Crystal; Method; Remark; ΔG of adsorption at 200 °C and a pressure of 10 Pa, harmonic adsorbate model [eV]; ΔG of adsorption at 300 °C and a pressure of 10 Pa, harmonic adsorbate model [eV]; ΔG of adsorption at 400 °C and a pressure of 10 Pa, harmonic adsorbate model [eV]
BH₂OC(CF₃)(CHC(CF₃)(O)) on Ir(100); rev-vdW-DF2; "this method missed its lab check on binding energies; a lower, chelated state may have been missed; some starts fell apart, so it may be short-lived"; -0.48; -0.18; 0.13